Simulation summary

Calculations on monoclinic C6H4CsNO3 (space group P21/c, No. 14) with r2SCAN+rVV10 yield a mean electron effective mass of 6.30 electron masses.

Calculations on C9H13NO4 (space group P21) with r2SCAN+rVV10 yield a mean electron effective mass of 6.80 electron masses.